Simulation summary

single Co atom adsorbed at the B step edge (triangular microfacet) of Ir(111)
functional: transition-state theory on RPBE with r2SCAN+rVV10's prefactor
remark: the same calculation in r2SCAN+rVV10 missed its lab check on barriers
intralayer hop rate per path on the terrace, 25 °C: 1.9e+08 s⁻¹
intralayer hop rate per path on the terrace, 100 °C: 1.2e+09 s⁻¹
intralayer hop rate per path on the terrace, 250 °C: 1e+10 s⁻¹
intralayer hop rate per path on the terrace, 400 °C: 3.5e+10 s⁻¹

a single Sb adatom at an A step (with a square microfacet) of Au(111)
functional: transition-state theory on RPBE with r2SCAN+rVV10's prefactor
remark: the same calculation in r2SCAN+rVV10 missed its lab check on barriers; only a scale, as the barrier is under 3 kT
intralayer hop rate per path on the terrace, 250 °C: 1.6e+11 s⁻¹
intralayer hop rate per path on the terrace, 400 °C: 3e+11 s⁻¹

single Bi atom adsorbed at an A-type, square-microfaceted step of Pd(111)
functional: transition-state theory on PBEsol
remark: the same calculation in r2SCAN+rVV10 missed its lab check on barriers
intralayer hop rate per path on the terrace, 25 °C: 3.5e+10 s⁻¹

single Mo atom adsorbed at a close-packed step of Nb(110)
functional: transition-state theory on RPBE with PBEsol's prefactor
remark: the same calculation in r2SCAN+rVV10 missed its lab check on barriers; the adatom is metastable, as it's lower once it enters or rearranges the surface; the slab's magnetism may be an artefact
intralayer hop rate per path on the terrace, 25 °C: 2.4e+06 s⁻¹
intralayer hop rate per path on the terrace, 100 °C: 3.6e+07 s⁻¹
intralayer hop rate per path on the terrace, 250 °C: 7.9e+08 s⁻¹
intralayer hop rate per path on the terrace, 400 °C: 4.4e+09 s⁻¹